Calculated properties

With r²SCAN, we obtain for AgF5K4 in I4/m, tetragonal an electron effective mass for density of states calculations of 0.64 m_0, an effective density of states at the conduction band edge at 300 K of 1.3e+19 cm⁻³, an energy distance from the lowest conduction band to the next of 3.89 eV, a hole mass of 4.0 m_0, an effective hole mass for density of states calculations of 14 m_0 and an effective density of states at the valence band edge at 300 K of 1.3e+21 cm⁻³. Calculations on RaMg2(AsO4)2 in R-3 with r²SCAN yield an electron effective mass for density of states calculations of 0.42 m_0, an effective density of states at the conduction band edge at 300 K of 6.9e+18 cm⁻³, an energy distance from the lowest conduction band to the next of 1.73 eV, a hole mass of 3.1 m_0, an effective hole mass for density of states calculations of 5.0 m_0 and an effective density of states at the valence band edge at 300 K of 2.8e+20 cm⁻³. With r2SCAN+rVV10, we obtain for C11H13F3O7 in P21, monoclinic an electron effective mass for density of states calculations of 3.1 m_0, an effective density of states at the conduction band edge at 300 K of 1.4e+20 cm⁻³, an energy distance from the lowest conduction band to the next of 0.00 eV, a hole mass of 17 m_0, an effective hole mass for density of states calculations of 11 m_0 and an effective density of states at the valence band edge at 300 K of 9.3e+20 cm⁻³. Calculations on K2P2S7Sm in C2, monoclinic with r2SCAN+rVV10 yield an electron effective mass for density of states calculations of 2.4 m_0, an effective density of states at the conduction band edge at 300 K of 9.1e+19 cm⁻³, an energy distance from the lowest conduction band to the next of 0.12 eV, a hole mass of 1.6 m_0, an effective hole mass for density of states calculations of 3.0 m_0 and an effective density of states at the valence band edge at 300 K of 1.3e+20 cm⁻³. With r²SCAN, we obtain for ClO3Ra2Sc in P4/nmm, tetragonal an electron effective mass for density of states calculations of 0.68 m_0, an effective density of states at the conduction band edge at 300 K of 1.4e+19 cm⁻³, an energy distance from the lowest conduction band to the next of 0.32 eV, a hole mass of 2.9 m_0, an effective hole mass for density of states calculations of 4.8 m_0 and an effective density of states at the valence band edge at 300 K of 2.6e+20 cm⁻³. Calculations on C7H8N6O2S in P-1, triclinic with r2SCAN+rVV10 yield an electron effective mass for density of states calculations of 7.5 m_0, an effective density of states at the conduction band edge at 300 K of 5.1e+20 cm⁻³, an energy distance from the lowest conduction band to the next of 0.08 eV, a hole mass of 13 m_0, an effective hole mass for density of states calculations of 11 m_0 and an effective density of states at the valence band edge at 300 K of 8.9e+20 cm⁻³. With r²SCAN, we obtain for Cd6GeO8 in Fm-3m an electron effective mass for density of states calculations of 0.20 m_0, an effective density of states at the conduction band edge at 300 K of 2.2e+18 cm⁻³, an energy distance from the lowest conduction band to the next of 4.30 eV, a hole mass of 1.0 m_0, an effective hole mass for density of states calculations of 3.1 m_0 and an effective density of states at the valence band edge at 300 K of 1.4e+20 cm⁻³. With r2SCAN+rVV10, we obtain for C19H30I2N5Rh in P1, triclinic an electron effective mass for density of states calculations of 10 m_0, an effective density of states at the conduction band edge at 300 K of 8.4e+20 cm⁻³, an energy distance from the lowest conduction band to the next of 0.29 eV, a hole mass of 15 m_0, an effective hole mass for density of states calculations of 8.4 m_0 and an effective density of states at the valence band edge at 300 K of 6.1e+20 cm⁻³. With r2SCAN+rVV10, we obtain for C12H8N2O6S in Pmn21, orthorhombic an electron effective mass for density of states calculations of 5.1 m_0, an effective density of states at the conduction band edge at 300 K of 2.9e+20 cm⁻³, an energy distance from the lowest conduction band to the next of 0.00 eV, a hole mass of 16 m_0, an effective hole mass for density of states calculations of 15 m_0 and an effective density of states at the valence band edge at 300 K of 1.4e+21 cm⁻³. Calculations on N4SrTiY2 in Cmcm, orthorhombic with r²SCAN yield an electron effective mass for density of states calculations of 0.97 m_0, an effective density of states at the conduction band edge at 300 K of 2.4e+19 cm⁻³, an energy distance from the lowest conduction band to the next of 0.53 eV, a hole mass of 0.81 m_0, an effective hole mass for density of states calculations of 0.88 m_0 and an effective density of states at the valence band edge at 300 K of 2.1e+19 cm⁻³. Calculations on Co2O6SbZn in P1, triclinic with r2SCAN+U yield an electron effective mass for density of states calculations of 7.1 m_0, an effective density of states at the conduction band edge at 300 K of 4.7e+20 cm⁻³, a CB1–CB2 separation within the CBM spin channel of 1.36 eV, a hole mass of 3.8 m_0, an effective hole mass for density of states calculations of 3.8 m_0 and an effective density of states at the valence band edge at 300 K of 1.9e+20 cm⁻³. With r2SCAN+U, we obtain for Mn2HfGe4O12 in P4/nbm an electron effective mass for density of states calculations of 0.39 m_0, an effective density of states at the conduction band edge at 300 K of 6e+18 cm⁻³, a CB1–CB2 separation within the CBM spin channel of 1.06 eV, a hole mass of 14 m_0, an effective hole mass for density of states calculations of 10 m_0 and an effective density of states at the valence band edge at 300 K of 8.1e+20 cm⁻³. Calculations on AgF6Mg in P-1, triclinic with r²SCAN yield an electron effective mass for density of states calculations of 14 m_0, an effective density of states at the conduction band edge at 300 K of 1.3e+21 cm⁻³, a CB1–CB2 separation within the CBM spin channel of 0.30 eV, a hole mass of 29 m_0, an effective hole mass for density of states calculations of 18 m_0 and an effective density of states at the valence band edge at 300 K of 1.9e+21 cm⁻³. Calculations on K2O12Te3V in R-3m, rhombohedral with r²SCAN yield an electron effective mass for density of states calculations of 2.4 m_0, an effective density of states at the conduction band edge at 300 K of 9.5e+19 cm⁻³, a CB1–CB2 separation within the CBM spin channel of 0.18 eV, a hole mass of 15 m_0, an effective hole mass for density of states calculations of 13 m_0 and an effective density of states at the valence band edge at 300 K of 1.2e+21 cm⁻³. With r2SCAN+rVV10, we obtain for Rb2CeI4Cl2 in C2/m an electron effective mass for density of states calculations of 36 m_0, an effective density of states at the conduction band edge at 300 K of 5.3e+21 cm⁻³, an energy distance from the lowest conduction band to the next of 0.13 eV, a hole mass of 1.9 m_0, an effective hole mass for density of states calculations of 4.6 m_0 and an effective density of states at the valence band edge at 300 K of 2.5e+20 cm⁻³. With r2SCAN+U+rVV10, we obtain for Br6CrCs3 in P21/c, monoclinic an electron effective mass for density of states calculations of 5.3 m_0, an effective density of states at the conduction band edge at 300 K of 3.1e+20 cm⁻³, a CB1–CB2 separation within the CBM spin channel of 0.02 eV, a hole mass of 9.5 m_0, an effective hole mass for density of states calculations of 9.6 m_0 and an effective density of states at the valence band edge at 300 K of 7.5e+20 cm⁻³.